Calculated properties

PBEsol predicts that Cd2Zn2S3Se in Cmm2 has a ΔE<sub>f</sub> of -0.7 eV/atom.
r2SCAN gives tetragonal CsKSe in P4<sub>2</sub>/mmc, No. 131 a ΔE<sub>f</sub> of -1.2 eV/atom.